fragmentation of Si(CH<sub>3</sub>)<sub>3</sub>(OC(CH<sub>3</sub>)(CHC(CH<sub>3</sub>)(O))) adsorbed on Pt(111) into the surface species Si(CH<sub>3</sub>)<sub>3</sub> and 2,4-pentanedionate, acac: acetylacetonate by harmonic transition-state theory on r²SCAN+rVV10//rev-vdW-DF2 (remark: the same calculation in rev-vdW-DF2 missed its lab check on barriers) -> log10 of the rate constant of the forward reaction in s⁻¹ at 200 °C -1.2, log10 of the rate constant of the forward reaction in s⁻¹ at 300 °C 1.0, log10 of the rate constant of the forward reaction in s⁻¹ at 400 °C 2.6, log10 of the backward rate constant in site⁻¹ s⁻¹ at 300 °C and unit coverages 0.1, log10 of the reaction probability per gas-surface collision at 300 °C 0.0
adsorbed N(CH<sub>3</sub>)<sub>2</sub> on Ni–Si-terminated NiSi(010) (lattice constants ordered b < a < c) by rev-vdW-DF2 -> net charge of the adsorbed species by Bader analysis -0.74 e, Δφ on adsorption at 1.16 nm² per adsorbate -0.76 eV, highest adsorbate normal-mode frequency (harmonic approximation) 3000 cm⁻¹
the transition state of the gas-phase ligand exchange SiBr4 + SiCl4 → SiBr3Cl + SiBrCl3, singlet path by ωB97X-D3(BJ) -> breaking silicon–bromine bond distance 2.37 Å, Mayer bond order of the scissile silicon–bromine bond 0.79, breaking silicon–chlorine bond distance 2.38 Å, Mayer bond order of the scissile silicon–chlorine bond 0.64, Si-Cl distance (forming bond) 2.39 Å, Mayer bond order of the forming Si-Cl bond 0.63
Ga_Al near the a-Al<sub>2</sub>O<sub>3</sub>/a-In<sub>3</sub>GaZn<sub>2</sub>O<sub>8</sub> interface, 0.6 Å into the amorphous Al2O3 from interface 2, at a site bonded to 5 O by HISS (remark: one site in one model; shallow levels aren't counted) -> only stable charge state within the gap of amorphous In<sub>3</sub>GaZn<sub>2</sub>O<sub>8</sub> 0.00 e